{"compound": "amorphous InGaZnO4 cooled from the melt at 3 K/ps", "system": "O atom (bonded to 2 Ga and 1 Zn; 2.86 Å from the defect) at an O vacancy (charge 0; the missing O was bonded to 1 In, 1 Ga and 2 Zn; nearest metals Ga at 1.6 Å, Zn at 1.9 Å, Zn at 2.5 Å, In at 2.5 Å and Ga at 3.5 Å)", "method": "HSE06 on r²SCAN geometries", "remark": "such values missed their lab check; a learned potential made the glass", "oxygen-17 quadrupolar coupling C_Q [MHz]": 4.39}